Computed values

compound; system; functional; remark; C44 [GPa]; C55 [GPa]; C66 [GPa]
polar Pca2₁ ZrO2 containing Sc on 6.25% of cation sites together with compensating O-site vacancies on 1.56% of O sites; one Zr30Sc2O63 quasi-random supercell as a single-domain (001) film, equibiaxial strain of -3%, Voigt axes set with 1 on the long axis and 3 on the polarization vector counted from the fluorite structure; r2SCAN+rVV10; not checked against measurements; 84; 96; 139
polar orthorhombic (Pca21) HfO2 with Ce on 12.5% of the cation sites, with the dopants filling adjacent cation planes in turn, normal to the polar phase's c axis; stress-free, Hf28Ce4O64 cell, single domain, axis 1 the long one and 3 along the polarization as counted from fluorite; DFT-HSE06; not checked against measurements; 93; 78; 120
polar Pca2₁ phase of ZrO2 with 3.12 cat.% In and 3.12 cat.% Ta; fully relaxed (zero stress), one Zr30InTaO64 SQS realization, single ferroelectric domain, Voigt axes 1 ∥ long lattice vector and 3 ∥ P counted from fluorite; DFT-PBEsol; not checked against measurements; 81; 82; 119
charge-compensated Al/Ce co-doped polar orthorhombic HfO2 (Pca2_1) with Al on 12.5% and Ce on 6.25% of cation sites and vacancies on 3.12% of O sites; fully relaxed (zero stress), one Hf26Al4Ce2O62 SQS realization, single ferroelectric domain, Voigt axes 1 ∥ long lattice vector and 3 ∥ P counted from fluorite; DFT-PBEsol; not checked against measurements; 72; 35; 83
polar Pca2₁ HfO2 containing Sc on 6.25% of cation sites together with compensating O-site vacancies on 1.56% of O sites; one Hf30Sc2O63 quasi-random supercell as a single-domain (111) film, equibiaxial strain of +1%, Voigt axes set with 1 on the long axis and 3 on the polarization vector counted from the fluorite structure; DFT (LDA); not checked against measurements; 86; 86; 124
polar orthorhombic ZrO2 with Ge substituting for 6.25% of the cations; one Zr30Ge2O64 quasi-random supercell as a single-domain (111) film, equibiaxial strain of -1%, Voigt axes set with 1 on the long axis and 3 on the polarization vector counted from the fluorite structure; DFT-r2SCAN; not checked against measurements; 79; 57; 100
polar Pca2₁ ZrO2 containing Al on 6.25% of cation sites together with compensating O-site vacancies on 1.56% of O sites; one Zr30Al2O63 quasi-random supercell as a single-domain (001) film, equibiaxial strain of +1%, Voigt axes set with 1 on the long axis and 3 on the polarization vector counted from the fluorite structure; DFT (LDA); not checked against measurements; 63; 43; 88
polar Pca2₁ ZrO2 containing Sr on 3.12% of cation sites together with compensating O-site vacancies on 1.56% of O sites; fully relaxed (zero stress), one Zr31SrO63 SQS realization, single ferroelectric domain, Voigt axes 1 ∥ long lattice vector and 3 ∥ P counted from fluorite; DFT-HSE06; not checked against measurements; 85; 74; 109
polar Pca2₁ Hf0.5Zr0.5O2 containing Al on 6.25% of cation sites together with compensating O-site vacancies on 1.56% of O sites; fully relaxed (zero stress), one Hf15Zr15Al2O63 SQS realization, single ferroelectric domain, Voigt axes 1 ∥ long lattice vector and 3 ∥ P counted from fluorite; DFT-HSE06; not checked against measurements; 75; 54; 96
polar orthorhombic ZrO2 (space group Pca2₁); coherently strained (011) film, -3% biaxial, single ferroelectric domain, 1-axis long, 3-axis parallel to the fluorite-referenced polarization; DFT-r2SCAN; not checked against measurements; 82; 97; 138
polar orthorhombic (Pca21) ZrO2 with S on 6.25% of the anion sites; σ = 0, Zr32O60S4 simulation cell, monodomain, direction 1 = longest axis, direction 3 = +P defined from the fluorite structure; DFT-PBEsol; not checked against measurements; 46; 83; 110
oxygen-deficient, yttrium-doped ZrO2 in the polar Pca21 structure (compensating vacancies on 1.56% of O sites, dopants on 6.25% of cation sites and filling adjacent cation layers one by one along the c axis); σ = 0, Zr30Y2O63 simulation cell, monodomain, direction 1 = longest axis, direction 3 = +P defined from the fluorite structure; DFT (LDA); not checked against measurements; 73; 73; 105
polar orthorhombic (Pca21) Hf0.5Zr0.5O2 with Y on 6.25% of the cation sites, Ti on 3.12% of the cation sites and compensating vacancies on 1.56% of the O sites; stress-free, one quasi-random Zr15Hf14Y2TiO63 cell, single domain, axis 1 the long one and 3 along the polarization as counted from fluorite; r2SCAN+rVV10; not checked against measurements; 82; 80; 117
polar orthorhombic (Pca21) Hf0.5Zr0.5O2 with Cr on 12.5% of the cation sites and compensating vacancies on 3.12% of the O sites; stress-free, one quasi-random Hf14Zr14Cr4O62 cell, single domain, axis 1 the long one and 3 along the polarization as counted from fluorite; DFT-PBEsol; not checked against measurements; 78; 63; 107
polar Pca2₁ ZrO2 containing Cd on 3.12% of cation sites together with compensating O-site vacancies on 1.56% of O sites; fully relaxed (zero stress), one Zr31CdO63 SQS realization, single ferroelectric domain, Voigt axes 1 ∥ long lattice vector and 3 ∥ P counted from fluorite; r2SCAN+rVV10; not checked against measurements; 81; 82; 115
charge-compensated Y/Ga co-doped polar orthorhombic ZrO2 (Pca2_1) with Y on 3.12% and Ga on 3.12% of cation sites and vacancies on 1.56% of O sites; fully relaxed (zero stress), one Zr30YGaO63 SQS realization, single ferroelectric domain, Voigt axes 1 ∥ long lattice vector and 3 ∥ P counted from fluorite; DFT-PBEsol; not checked against measurements; 71; 70; 106